* TiSiO4 in P-421m, (100) surface, 6.6 Å film: TM theoretical Eg 2.4 eV
* As3Co3NiS5 in R3, #146, neutral S vacancy (site 2 of 3), 24 atoms per supercell: r²SCAN DOS near EF (about ±0.4 eV) 0.432 states/eV per atom
* cadmium germanium phosphide chalcopyrite, As incorporated on the Ge sublattice, 1 out of 8: HSE06 theoretical largest gap near EF 1.019 eV, theoretical highest occupied to lowest unoccupied eigenvalue gap 0.000 eV [expt.: undoped CdGeP2 (chalcopyrite, I-42d): band gap 1.72 eV (298 K, direct)]
* CdMgTe3Zn, thin film exposing the (010) face, ca. 9 Å thick, in the ordered crystal's own setting, outermost Te sites occupied by Se: HISS ionization potential 6.4 eV
* CaCuLaPd in Pm, #6: optB88-vdW theoretical Eg 0.0 eV
* BaPt4Si4 in I4/m, #87, (100) face, film thickness 16.9 Å: HSEsol (remark: doubtful: it includes the strain energy of another functional's geometry) specific surface energy 1.4 J/m2
* Co2FeGa in Fm-3m, #225, Ag incorporated on the Co sublattice, 1 out of 16: r²SCAN DOS near EF (about ±0.4 eV) 0.348 states/eV per atom, spin polarization ratio near the Fermi energy -2.02 %, net spin magnetic moment per cell 42.3 Bohr magnetons, maximum local spin moment 3.015 Bohr magnetons
* Mo2TaW in Imm2, #44, (010) face, film thickness 9.0 Å: TM (remark: doubtful: it includes the strain energy of another functional's geometry) specific surface energy 3.4 J/m2
* Y3Rh2Sn, (101) film, about 10 Å thick (on the ordered crystal's own axes): LDA theoretical Eg 0.0 eV
* CaY3Zr2N6 in C2/m: HSE12s theoretical Eg 0.0 eV
* Ir2Rh in P-3m1, #164, (0001) face, film thickness 6.6 Å: TM E_vac − EF 5.4 eV
* AsHf8Ni4P3 in Cm, #8: OFR2 (remark: doubtful: it includes the strain energy of another functional's geometry) Hf2NiP–Hf2NiAs mixing energy (P21/m endmembers as reference) 2.315 meV atom⁻¹